According to HSE06 ΔSCF on r2SCAN+rVV10 geometries, a surface Hf atom (bonded to H and 6 O; 0.9 Å below the adsorbate-free surface's top heavy atom) beside intact adsorbed SiH(NMe2)3 on clean monoclinic HfO2(-111) slab (adsorbate coverage of 0.76 per nm²) (remark: its lab check passed, but had no case like this; less sure for a transition metal in a compound) has a ΔEB(Hf 4f7/2) relative to the substrate line of -0.33 eV.